Computed values

bare Rh(111), O atom (in Cl3MoO; bonded to Mo) of the adsorbed product of the step MoOCl4 → MoOCl3* + Cl*, coverage 1.01 per nm² by r2SCAN+rVV10 (remark: the product may have lower forms) → oxygen–molybdenum bond length 1.68 Å, z coordinate relative to the highest non-hydrogen atom of the slab without adsorbate 3.1 Å
hydroxylated (-111) facet of m-HfO2 bearing 2.3 terminal and 2.3 bridging OH groups plus 2.3 adsorbed H2O per nm², O atom (bonded to Mo, and to Hf of the surface) of intact adsorbed MoO2Cl2, at a coverage of 0.76/nm² by r2SCAN+rVV10 (remark: a bond of the surface opens) → oxygen–molybdenum bond length 1.77 Å, O–Hf bond length to the surface 2.20 Å, z coordinate relative to the highest non-hydrogen atom of the slab without adsorbate 0.2 Å
AlN(0001) with H2O adsorbed on a quarter of the first-layer Al atoms and OH on all the others, O atom (bonded to Mo; accepting 2 H bonds from O; one of 2 alike) of intact adsorbed MoO2Cl2, at a coverage of 1.00/nm² by r2SCAN+rVV10 (remark: the slab has an unscreened polarization field; the surface is metastable, as it has a lower form) → oxygen–molybdenum bond length 1.71 Å, shortest HB length r_HB (H to acceptor, accepted from O–H) 1.75 Å, z coordinate relative to the highest non-hydrogen atom of the slab without adsorbate 1.6 Å